crystal & space group & theory & result \\
\hline
LiVI4 & P-1 & r2SCAN+U+rVV10 & hole mass within layers 0.98 m_e; hole density of states mass 2.0 m_e; effective density of valence states at 300 K 6.9e+19 per cm³; distance to the next valence band of its spin 0.01 eV; distance to the valence top of the other spin 0.07 eV \\
Tl3Cr2USe6 & #12 & r2SCAN+rVV10 & sizes of spin moments (with spin-orbit coupling, Cr) 3.21 μB; sizes of spin moments (with spin-orbit coupling, U) 2.00 μB; net spin moment (with spin-orbit coupling) 8.85 μB per formula unit \\
Fe2VTe4 & #12 & r2SCAN & elastic constant (C11) 21.3 GPa; elastic constant (C12) 13.4 GPa; elastic constant (C13) 17.2 GPa; elastic constant (C22) 68.3 GPa; elastic constant (C23) 26.2 GPa; elastic constant (C33) 50.9 GPa \\
Ca5Pd6Ge6 & #229 & r2SCAN & elastic constant (C11) 148 GPa; elastic constant (C12) 45.6 GPa; elastic constant (C44) 41.3 GPa \\
Pd5Pt6Sb & #71 & r2SCAN & interband ε2 (0.5 eV) 156; interband ε2 (0.75 eV) 75; interband ε2 (1 eV) 49; interband ε2 (1.25 eV) 37; interband ε2 (1.5 eV) 31; interband ε2 (2 eV) 21 \\
AgPb5Br12 & #12 & r2SCAN+rVV10 & mean Bader basin volume (Ag) 18.5 Å³; mean Bader basin volume (Pb) 25.5 Å³; mean Bader basin volume (Br) 38.2 Å³ \\
K2InP2S7 & #12 & r2SCAN+rVV10 & mean electron effective mass 1.20 m_e \\
NbV2Se6 & #12 & HSE06 & calculated band gap 0.0 eV \\
Fe2SnI8 & #12 & r2SCAN+U+rVV10 & volume 41 Å³/atom \\
Mn2SiB2 & Cmmm & r2SCAN & net magnetic moment 0.0 μB/atom \\
Ag2NiTi2S6 & #162 & r2SCAN shifted to the HSE06 gap & calculated onset above band gap 0.36 eV; onset of direct absorption at 10 per μm 1.63 eV; direct absorption at 589 nm 30 per μm; efficiency of an ideal solar cell 0.5 μm thick by direct absorption 22.4 % \\
Rb2NaUF8 & #119 & r2SCAN+U & energy above hull 44 meV/atom; density 4.63 g/cm³ \\